{"compound": "SrMgN", "space_group": "Cmcm", "method": "r²SCAN+rVV10", "out-of-plane distance between a layer's outermost nuclei [Å]": 5.46, "interlayer distance in the bulk crystal [Å]": 9.27, "minimum interlayer atom–atom distance [Å]": 4.27}
{"compound": "ordered TiTe0.5Se1.5", "space_group": "Pm, No. 6", "method": "r²SCAN+rVV10", "out-of-plane distance between a layer's outermost nuclei [Å]": 3.31, "strain ε of the layer when freed from the bulk [%]": 0.0, "interlayer distance in the bulk crystal [Å]": 6.32, "minimum interlayer atom–atom distance [Å]": 3.68}
{"compound": "Nb3SeI3Br4", "space_group": "P3m1, No. 156", "method": "r²SCAN+rVV10", "out-of-plane distance between a layer's outermost nuclei [Å]": 3.56, "strain ε of the layer when freed from the bulk [%]": 0.0, "interlayer distance in the bulk crystal [Å]": 6.59, "minimum interlayer atom–atom distance [Å]": 3.72}
{"compound": "SiS2", "space_group": "P-3m1, No. 164", "method": "r²SCAN+rVV10", "out-of-plane distance between a layer's outermost nuclei [Å]": 2.62, "strain ε of the layer when freed from the bulk [%]": 0.0, "interlayer distance in the bulk crystal [Å]": 5.89, "minimum interlayer atom–atom distance [Å]": 3.78}
{"compound": "AgMgBr4", "space_group": "P-1, No. 2", "method": "r²SCAN+rVV10", "out-of-plane distance between a layer's outermost nuclei [Å]": 3.18, "interlayer distance in the bulk crystal [Å]": 6.26, "minimum interlayer atom–atom distance [Å]": 3.73}
{"compound": "RhSe4", "space_group": "P21/c", "method": "r²SCAN+rVV10", "out-of-plane distance between a layer's outermost nuclei [Å]": 3.79, "interlayer distance in the bulk crystal [Å]": 6.66, "minimum interlayer atom–atom distance [Å]": 3.45}
{"compound": "WTe2", "space_group": "P63/mmc", "method": "r²SCAN+rVV10", "out-of-plane distance between a layer's outermost nuclei [Å]": 3.60, "strain ε of the layer when freed from the bulk [%]": 0.0, "interlayer distance in the bulk crystal [Å]": 7.11, "minimum interlayer atom–atom distance [Å]": 4.06}
{"compound": "Cr3TeI6Cl", "space_group": "P3m1, No. 156", "method": "r²SCAN+U+rVV10", "out-of-plane distance between a layer's outermost nuclei [Å]": 3.20, "interlayer distance in the bulk crystal [Å]": 6.48, "minimum interlayer atom–atom distance [Å]": 4.01}
{"compound": "BaRhGe", "space_group": "P4/nmm, No. 129", "method": "r²SCAN+rVV10", "out-of-plane distance between a layer's outermost nuclei [Å]": 5.59, "strain ε of the layer when freed from the bulk [%]": 0.0, "interlayer distance in the bulk crystal [Å]": 9.68, "minimum interlayer atom–atom distance [Å]": 4.96}
{"compound": "Zr2TaSe6", "space_group": "C2/m", "method": "r²SCAN+rVV10", "out-of-plane distance between a layer's outermost nuclei [Å]": 3.25, "strain ε of the layer when freed from the bulk [%]": 0.0, "interlayer distance in the bulk crystal [Å]": 6.36, "minimum interlayer atom–atom distance [Å]": 3.77}